Calculated properties

H-Si(110) surface with each top Si atom singly terminated, etch step (*Si)(*SiH)2Si(CH3) + H2O(g) → (*Si)(*SiH)Si(CH3)(OH) + *SiH2 (H2O breaking the Si-Si chain bond), 1.25 nm² supercell by r2SCAN+rVV10 -> difference in outward supercell dipole between the transition state and the starting surface (TS minus surface) -0.06 e Å, Hirshfeld charge at the saddle point on the O atom taking part in the reaction -0.25 e, Hirshfeld charge at the saddle point on the H atom taking part in the reaction 0.01 e, dipole change Δμ per cell along the outward surface normal (adsorbed-product state minus starting surface) 0.16 e Å